PBEsol gives Sn_Mg (next to 3 Ga, 2 Mg and 3 Zn) in Ga3Zn3Mg10 (space group P-62m, #189) (1 in 20) (remark: doubtful) a DOS within ~0.4 eV of EF of 0.342 states/eV per atom.
r2SCAN gives a (1 1 0) slab of AuBa2P (space group Fm-3m, #225) (16.5 Å film) an E_surf of 0.55 J/m^2.
r2SCAN predicts that Ca4Pd3Zn (space group Pmm2) has a DOS within ~0.4 eV of EF of 0.431 states/eV per atom.
optB88-vdW gives BiYNa2Te4 (space group P2/m, #10) a calculated largest Eg near the Fermi energy of 1.414 eV and a calculated HOMO-LUMO gap of 1.414 eV.
PET-OMat-S (machine-learned potential) gives Ag3Sc2 (space group I4/mmm, #139) a ΔHf of -0.28 eV per atom.
PBEsol gives Al3Pd7 (space group C2/m, #12) an atomic volume of 14.2 Å^3/atom.
PBEsol predicts that a (0 1 0) slab of AlSc2Y3N6 (space group C2/m, #12) (4.9 Å film) has a workfunction of 2.89 eV.
HSE06@PBE gives a sheet of InGaS2 (space group P63mc) (1 layer) a calculated bandgap of 2.83 eV.
TM gives Ga_As in RhHfAs (space group Pnma, #62) (1 in 8) a DOS within ~0.4 eV of EF of 0.420 states/eV per atom.
r2SCAN gives a (0001)-oriented slab of Pd6La2P (about 11 Å thick (on the ordered crystal's own axes), with Ni for the outermost Pd) a workfunction of 3.56 eV.
r2SCAN predicts that a (1 0 0) slab of CuHfGe2 (space group P4/nmm, #129) (7.5 Å film) has a DOS within ~0.2 eV of EF of 0.573 states/eV per atom.
r2SCAN predicts that a freestanding sheet of CoC4N2H4Cl2 (space group Cmmm, #65) (3 layers) (remark: doubtful: the cells may be in different spin or electronic states, so their differences needn't come from the stated change) has an E_vac − E_VBM of 5.29 eV.
WC predicts that Fe_Al in AlNb2C MAX phase (25% Fe) has a DOS within ~0.4 eV of EF of 0.489 states/eV per atom, a net μ_spin per cell of 0.000 μ_B and a largest local magnetic moment (spin contribution) of 0.000 μ_B.
HISS gives InZr4C2S (space group P-6m2, #187) a calculated bandgap of 0.00 eV.
HSEsol gives C_N (site 2 of 2) in Ti5ScN6 (space group C2/m, #12) (1 in 24) a DOS within ~0.4 eV of EF of 0.292 states/eV per atom.
r2SCAN gives a freestanding sheet of CoTeI (space group Pmmn, #59) (1 layer) a calculated bandgap of 0.00 eV.
PBEsol gives the (110) surface of MnFeNiGa (space group F-43m) (4.0 Å film) a DOS within ~0.2 eV of EF of 1.287 states/eV per atom, a spin polarization around the Fermi energy of -60.80 % and a largest local magnetic moment (spin contribution) of 3.615 μ_B.
vdW-DF2 predicts that K_Ba in Ta4BaO6 (space group P4/mmm, #123) (1 in 4) has a DOS within ~0.4 eV of EF of 0.209 states/eV per atom.
LDA predicts that a freestanding sheet of lanthanum(III) iodide (space group Cmcm, #63) (1 layer) has a conduction band minimum below the vacuum level of 4.19 eV.
HISS predicts that a (10-11) slab of Ni6Nb2Ta5 (space group R-3m, #166) (8.3 Å film) has a calculated bandgap of 0.00 eV.
r2SCAN gives VTi2Zr2N5 (space group R-3m, #166) (remark: doubtful: the cell's symmetry or starting geometry may have kept it from a lower structure) a DOS within ~0.4 eV of EF of 0.486 states/eV per atom.
PBEsol gives the (110) surface of Fe3Ni7 (space group C2/m) (13.4 Å film) a net spin moment of 1.28 Bohr magnetons per atom.
r2SCAN gives ordered BeCdS0.5Te1.5 (space group Pmm2, #25) a CBM effective mass of 0.20 m₀.
HSE06 gives a (1 1 0) slab of LiRbO (space group Pnma, #62) (9.2 Å film) a calculated lowest direct band-gap energy E_dir of 1.996 eV.